DFT results

C12H10B2N2O2 [P21/c] by r²SCAN+rVV10 → bulk over shear modulus 2.48, longitudinal sound speed 3.95 km/s, transverse sound speed 2.02 km/s, mean sound speed 2.27 km/s, Debye temperature 319 K, minimum lattice thermal conductivity 0.99 W/(m K)
SrPtIn4 [Cmcm] by DFT (r2SCAN) (remark: metallic, and in good metals electrons carry most of the heat) → bulk over shear modulus 2.02, longitudinal sound speed 3.49 km/s, transverse sound speed 1.90 km/s, mean sound speed 2.12 km/s, Debye temperature 217 K, minimum lattice thermal conductivity 0.48 W/(m K)
tetragonal IrCoSrB2 [#119] by DFT (r2SCAN) (remark: metallic, and in good metals electrons carry most of the heat) → bulk over shear modulus 1.53, longitudinal sound speed 5.01 km/s, transverse sound speed 2.96 km/s, mean sound speed 3.28 km/s, Debye temperature 395 K, minimum lattice thermal conductivity 1.0 W/(m K)
BaCdGe [P63/mmc] by DFT (r2SCAN) (remark: metallic, and in good metals electrons carry most of the heat) → bulk over shear modulus 1.40, longitudinal sound speed 3.67 km/s, transverse sound speed 2.22 km/s, mean sound speed 2.45 km/s, Debye temperature 233 K, minimum lattice thermal conductivity 0.46 W/(m K)
orthorhombic In5Pt2Y [#71] by DFT (r2SCAN) (remark: metallic, and in good metals electrons carry most of the heat) → bulk over shear modulus 3.00, longitudinal sound speed 3.74 km/s, transverse sound speed 1.80 km/s, mean sound speed 2.02 km/s, Debye temperature 214 K, minimum lattice thermal conductivity 0.52 W/(m K)
hexagonal Al9Ru2Ca [#191] by DFT (r2SCAN) (remark: metallic, and in good metals electrons carry most of the heat) → bulk over shear modulus 1.32, longitudinal sound speed 6.81 km/s, transverse sound speed 4.18 km/s, mean sound speed 4.62 km/s, Debye temperature 534 K, minimum lattice thermal conductivity 1.3 W/(m K)
rhombohedral TiMgN2 [#166] by DFT (r2SCAN) → bulk over shear modulus 1.28, longitudinal sound speed 10.2 km/s, transverse sound speed 6.32 km/s, mean sound speed 6.97 km/s, Debye temperature 971 K, minimum lattice thermal conductivity 2.8 W/(m K)
tetragonal Sn5Li2 [#127] by DFT (r2SCAN) (remark: metallic, and in good metals electrons carry most of the heat) → bulk over shear modulus 2.79, longitudinal sound speed 3.38 km/s, transverse sound speed 1.66 km/s, mean sound speed 1.87 km/s, Debye temperature 194 K, minimum lattice thermal conductivity 0.45 W/(m K)
triclinic Fe5NbP6O24 [#1] by r²SCAN+U → bulk over shear modulus 2.76, longitudinal sound speed 7.57 km/s, transverse sound speed 3.74 km/s, mean sound speed 4.20 km/s, Debye temperature 541 K, minimum lattice thermal conductivity 1.6 W/(m K)
W3MoTe2Se4S2 [P3m1] by r²SCAN+rVV10 → bulk over shear modulus 1.41, longitudinal sound speed 3.47 km/s, transverse sound speed 2.09 km/s, mean sound speed 2.32 km/s, Debye temperature 249 K, minimum lattice thermal conductivity 0.56 W/(m K)
tetragonal AlY2CaN [#123] by DFT (r2SCAN) (remark: metallic, and in good metals electrons carry most of the heat) → bulk over shear modulus 1.24, longitudinal sound speed 6.57 km/s, transverse sound speed 4.10 km/s, mean sound speed 4.52 km/s, Debye temperature 479 K, minimum lattice thermal conductivity 1.0 W/(m K)
tetragonal Al2AuRu [#123] by DFT (r2SCAN) (remark: metallic, and in good metals electrons carry most of the heat) → bulk over shear modulus 2.23, longitudinal sound speed 5.40 km/s, transverse sound speed 2.86 km/s, mean sound speed 3.20 km/s, Debye temperature 392 K, minimum lattice thermal conductivity 1.0 W/(m K)